At the r²SCAN level, a Fe-for-Te substitution (Fe_Te) in α-tellurium(IV) oxide (space group #92) (remark: this charge state isn't settled) shows a closest iron–oxygen distance, charge state +5 of 1.68 Å, a displacement of Fe from the lattice site in charge state +5 of 1.01 Å, a closest iron–oxygen distance, charge state +1 of 1.66 Å, a displacement of Fe from the lattice site in charge state +1 of 0.32 Å, a closest iron–oxygen distance, charge state 0 of 1.75 Å and a displacement of Fe from the lattice site in charge state 0 of 0.48 Å.